| Crystal | Space group | Case | Functional | Remark | Result |
|---|---|---|---|---|---|
| Zr$_2$Co$_2$Ag | Immm | - | r2SCAN | - | spin polarisation near the Fermi level -1.39 %; largest spin moment on one atom 0.943 μB |
| HfGeP | P4/nmm | - | PBEsol | - | volume 17 Å³/atom |
| RbCdAlBr6 | P312 | - | PBEsol | - | bulk modulus 15 GPa |
| Pb2Zn4S5Se | R3m | - | PBEsol | - | energy of formation -0.6 eV/atom |
| cubic Cs2NaAlF6 | Fm-3m | +2% biaxial strain in the (001) plane, other dimensions held | PET-OMat-S (machine-learned potential) | - | lowest optical phonon at the zone centre (negative if imaginary) 72.67 cm⁻¹ |
| Sc$_3$Se$_2$S | Immm | +2% uniaxial strain along [001], other dimensions held | HSE06 | without LO-TO splitting | top optical phonon 377 cm-1 |
| Co$_2$TiSi$_2$ | I4/mmm | - | r2SCAN | - | lowest optical phonon at the zone centre (negative if imaginary) 171.7 cm⁻¹ |
| CdBe3S3Se | Pmm2 | -3% uniaxial strain along [100] | TM | - | energy relative to the unstrained cell 6.357 meV/atom; uniaxial stress, positive in tension -3.951 GPa |